Computed values

## the gas-phase dissociative electron attachment e⁻ + SiH3Et → SiH2Et + H⁻
B2GP-PLYP-D3(BJ)//ωB97X-D3(BJ) results
remark: not checked against measurements
Eth (thermochemical, 0 K): 3.34 eV